Formula & Symmetry & System & Functional & Remark & Result & experimental value \\
\hline
V2MoGe6 & C222 & neutral vanadium-on-Ge antisite defect (next to 5 Ge, 3 Mo and 2 V), 36 atoms per supercell & r2SCAN+rVV10 & - & density of states N(E) averaged over approximately E_F ± 0.4 eV 0.474 states/eV per atom & - \\
Ba4Ni & Fdd2 & neutral H_i center, in the nickel-rich limit, using a cell of 30 atoms & vdW-DF2 & doubtful: it includes the strain energy of another functional's geometry & formation energy -0.72 eV & - \\
Ga3Al4P7 & R3 & neutral P_Al center (site 2 of 2), 28-atom cell, μ_i = μ_i(pure element) & PBEsol+D3(BJ) & doubtful: it includes the strain energy of another functional's geometry & formation energy 2.96 eV & - \\
rutile TiO2 & P42/mnm & - & r²SCAN & - & reciprocal of the direction-averaged inverse hole effective mass 2.469 m₀ & TiO2 (anatase, I41/amd): hole mass = 0.8 m_e (298 K) \\
BiRhBr6 & - & neutral V_Bi center in a sheet, 32-atom cell, μ_i = μ_i(pure element) & r²SCAN & - & formation energy 5.08 eV & - \\
CsCaCO3F & P-62m & Ge substituting for C (site 2 of 2), 1 in 6 & HSE & doubtful: it includes the strain energy of another functional's geometry & substitutional energy 1.99 eV & - \\
Na3LuCl6 & R-3 & neutral Lu_Na center (site 1 of 2), 30 atoms per supercell & r²SCAN & - & mean outward NN displacement Δr around the defect -0.109 Å; maximum host-atom displacement Δr_max 0.120 Å & - \\
Rh4Co6NiRu & P-1 & - & GGA-PBEsol & - & ρ 10.81 g/cm^3; mean distance to the closest neighbouring atom 2.477 Å; cell parameter a 4.437 Å; lattice parameter b 5.175 Å; length of lattice vector c 6.722 Å; mean separation ⟨d⟩ between nickel and its 12 closest neighbors 2.595 Å & - \\